Simulation summary

Within LC-ωPBE, a trivalent germanium defect bonded to three oxygen atoms near the boundary between nitrided GeO$_2$ and (001) germanium (5.1 Å into the amorphous GeO2 from interface 1, total charge 0, reaction: Ge• + H2O → Ge-OH + H) (remark: one path at one site in one model; the released atom ends up bonded, not free; an end point may not be fully relaxed; the path dips below its end; not checked against measurements) is found to have an energy of the final state relative to the neutral dangling bond alone and H2O in the gas of -0.15 eV.

a silicon dangling bond with two O back-bonds and one Si back-bond near the SiO$_2$/Si(111) interface (1.4 Å into the amorphous SiO2 from interface 1, total charge 0, reaction: Si• + H2O → Si-OH + H) was studied in HSE06 (remark: one path at one site in one model; the bonds that change differ from those named; the released atom ends up bonded, not free; an end point may not be fully relaxed; the path dips below its end; only one step of a longer route, starting from an intermediate; not checked against measurements), where its energy of the final state relative to the neutral dangling bond alone and H2O in the gas equals -0.93 eV.

Within RPBE, the Ga2In≡As• dangling-bond center near the Al$_2$O$_3$/In$_{0.5}$Ga$_{0.5}$As(110) interface (1.0 Å into the In0.5Ga0.5As from interface 1, the upper (110) face of In0.5Ga0.5As against Al2O3, total charge 0, reaction: As• + H2O → As-OH + H) (remark: one path at one site in one model; the released atom ends up bonded, not free; an end point may not be fully relaxed; not checked against measurements) is found to have an energy of the final state relative to the neutral dangling bond alone and H2O in the gas of 1.98 eV.

Within HISS, a Ge dangling bond (backed by three Si) near the interface of SiO2 on relaxed Si0.75Ge0.25(001) (0.5 Å into the Si0.75Ge0.25 from interface 2, total charge 0, reaction: Ge• + H2O → Ge-OH + H) (remark: one path at one site in one model; the released atom ends up bonded, not free; the products have a lower arrangement; not checked against measurements) is found to have an energy of the final state relative to the neutral dangling bond alone and H2O in the gas of 1.31 eV.